PbPo (F4̄3m) | PET-MAD-S 1.6 (machine-learned potential) (remark: doubtful: the cell is unstable against strain in DFT) | C11: 24.92 GPa | C12: 23.06 GPa | C44: -3.49 GPa
Ti2O (P42/mnm) | PBEsol | enthalpy of formation: -1.91 eV/atom